When the reaction Al-N + H2O → Al-OH + H-N of one molecule with one Al-N bond in amorphous Al3O3N (at one 1.78 Å bond picked as typical, with the attacked Al bonded to 2 O and 2 N, and the leaving N to 4 Al at angles of 94°, 110° and 116° to the bond, in the product) is calculated with r2SCAN+rVV10 (remark: a learned potential made the glass; other bonds change too; the attacked bond doesn't fully break), the distance from the attacked Al to the leaving N is 1.83 Å, the distance from the attacked Al to the molecule's O is 1.88 Å, the distance from the molecule's O to the transferred H is 3.26 Å and the distance from the leaving N to the transferred H is 1.03 Å.
When the reaction Al-N + H2 → Al-H + H-N of one molecule with one Al-N bond in a-AlN (at one 2.04 Å bond picked for a low transition state, with the attacked Al bonded to 4 N, and the leaving N to 4 Al at angles of 87°, 114° and 116° to the bond, in the product) is calculated with r2SCAN+rVV10 (remark: a learned potential made the glass), the distance from the attacked Al to the leaving N is 2.87 Å, the distance from the attacked Al to the molecule's attacking H is 1.65 Å, the distance from the molecule's attacking H to the transferred H is 1.94 Å and the distance from the leaving N to the transferred H is 1.02 Å.